First-principles data

Crystal & Case & Theory & Remark & E$_{rel}$ (q = +2, from the q = +1 geometry) [eV] \\
\hline
monoclinic hafnium dioxide & substitutional magnesium on the hafnium site paired with an oxygen monovacancy (MgHf–VO), O site surrounded by 3 Hf atoms averaging 2.08 Å away, m$_{tot}$(q = +2) = 0 μB, m$_{tot}$(q = +1) = 1 μB & hybrid DFT (HSE06) & one charge is never the lowest (negative U); from an extrapolated curve; such values missed their lab check & 2.92 \\